[RPBE on rescaled r2SCAN geometries] VSi2 in P6_222, no. 180, freestanding [2-1-10]-oriented nanowire, 0.65 nm in diameter,, 12 atoms/cell, cell formula V4Si8 (remark: not checked against measurements; partly reconstructed from the ideal cut): formation energy per atom relative to the parent bulk crystal at 0 K = 0.912 eV atom⁻¹, excess energy normalized by the nominal surface area at 0 K = 1.85 J m⁻²